Relaxed structures from a DFT study of a free-standing 1.09 nm thick (112) film of NbP (I41md); 10 atomic layers, unlike faces with the top one Nb-terminated, with 3.4 N atoms/nm² adsorbed in an ordered layer on the top face

They can include metastable forms, forms that only their symmetry keeps from distorting, and reference structures, such as a clean host or a free molecule. Many lattices were held, and may come from another functional.

A film (1 N, 10 Nb and 10 P atoms), relaxed in PBEsol:
21
Lattice="4.7377 0 0 0 6.2069 0 0 0 24.1" pbc="T T F"
P 2.397 2.776 7.489
P 1.114 5.877 7.49
Nb 3.513 0.572 7.963
Nb 4.73 3.674 7.967
P 4.698 1.898 9.688
P 3.551 5.004 9.687
Nb 2.34 2.787 10.031
Nb 1.169 5.89 10.032
P 2.356 1 11.871
P 1.156 4.102 11.871
Nb 4.718 1.881 12.208
Nb 3.531 4.985 12.204
P 4.736 0.093 13.997
P 3.522 3.208 13.962
Nb 2.348 0.977 14.417
Nb 1.174 4.083 14.427
P 2.348 5.405 16.268
Nb 4.695 0.015 16.387
P 1.055 2.242 16.387
Nb 3.435 3.105 16.429
N 2.125 2.505 17.675

A film (1 N, 10 Nb and 10 P atoms), relaxed in PBEsol:
21
Lattice="4.7377 0 0 0 6.2069 0 0 0 24.1" pbc="T T F"
P 2.44 2.727 7.498
P 1.141 5.828 7.497
Nb 3.544 0.514 7.984
Nb 0.036 3.619 7.976
P 0.003 1.842 9.696
P 3.597 4.946 9.705
Nb 2.388 2.725 10.043
Nb 1.213 5.833 10.041
P 2.405 0.938 11.866
P 1.205 4.043 11.862
Nb 0.029 1.816 12.224
Nb 3.589 4.926 12.237
P 0.047 0.054 14.031
P 3.564 3.135 14.004
Nb 2.424 0.873 14.41
Nb 1.21 4.036 14.39
P 1.19 2.239 16.04
P 2.289 5.316 16.371
Nb 3.537 2.957 16.544
Nb 4.588 0.2 16.61
N 3.69 1.439 17.753

A film (1 N, 10 Nb and 10 P atoms), relaxed in PBEsol:
21
Lattice="4.7377 0 0 0 6.2069 0 0 0 24.1" pbc="T T F"
P 2.425 2.71 7.537
P 1.145 5.82 7.536
Nb 3.544 0.508 8.02
Nb 0.021 3.615 8.007
P 0.003 1.84 9.728
P 3.592 4.939 9.74
Nb 2.38 2.726 10.077
Nb 1.21 5.83 10.078
P 2.404 0.941 11.91
P 1.203 4.041 11.916
Nb 0.026 1.824 12.252
Nb 3.584 4.927 12.259
P 0.063 0.049 14.025
P 3.545 3.14 14.013
Nb 2.413 0.894 14.459
Nb 1.201 4.016 14.487
P 1.464 2.278 16.33
Nb 0.013 0.066 16.449
Nb 3.785 3.184 16.442
P 2.39 5.325 16.452
N 0.217 1.854 17.463

A film (1 N, 10 Nb and 10 P atoms, net moment 0.5 μB), relaxed in r2SCAN:
21
Lattice="4.7377 0 0 0 6.2069 0 0 0 24.1" pbc="T T F"
P 2.45 2.702 7.468
P 1.13 5.809 7.47
Nb 3.546 0.5 7.973
Nb 0.03 3.607 7.963
P 4.736 1.831 9.704
P 3.594 4.931 9.711
Nb 2.377 2.723 10.042
Nb 1.211 5.825 10.045
P 2.396 0.936 11.905
P 1.208 4.034 11.911
Nb 0.018 1.821 12.254
Nb 3.588 4.926 12.258
P 3.55 3.142 14.044
P 0.051 0.046 14.056
Nb 2.403 0.9 14.476
Nb 1.204 4.02 14.505
P 1.464 2.28 16.369
Nb 0.005 0.076 16.499
Nb 3.782 3.202 16.489
P 2.382 5.336 16.523
N 0.242 1.88 17.515

A film (1 N, 10 Nb and 10 P atoms), relaxed in r2SCAN:
21
Lattice="4.7377 0 0 0 6.2069 0 0 0 24.1" pbc="T T F"
P 2.476 2.691 7.368
P 1.135 5.797 7.368
Nb 3.556 0.482 7.867
Nb 0.056 3.583 7.873
P 0.001 1.808 9.611
P 3.6 4.911 9.605
Nb 2.387 2.698 9.946
Nb 1.213 5.798 9.947
P 2.391 0.905 11.794
P 1.208 4.011 11.8
Nb 0.008 1.795 12.172
Nb 3.582 4.891 12.16
P 0.03 0.011 13.963
P 3.567 3.131 13.991
Nb 2.387 0.916 14.345
Nb 1.187 3.957 14.377
P 2.405 5.334 16.013
P 1.325 2.196 16.371
Nb 0.067 6.038 16.546
Nb 3.766 3.303 16.618
N 4.625 4.547 17.789
